Computed values

The (20-1) facet of Sc<sub>6</sub>CN<sub>2</sub> (C2/m) was studied in PET-MAD, on structures that it relaxed and DFT didn't (remark: on (20−1), with the saddle 1.85 eV below the gas), where its barrier to splitting gaseous N2 by a learned potential, which relaxed the structures equals 0.00 eV.